{"compound": "trigonal Co-Pd-Au-In compound CoPdAu2In", "space_group": "P3m1", "method": "SCAN", "remark": "not the ground state", "net magnetic moment μ [μB per atom]": 0.42}